HfVPtS6 (Cm, no. 8) by rVV10 -> lowest optical-branch frequency at the BZ center (negative for an imaginary mode) 57.48 cm^-1
Cs2K3AuO2Te (P-4m2, no. 115) by TM -> heat of formation -1.03 eV/atom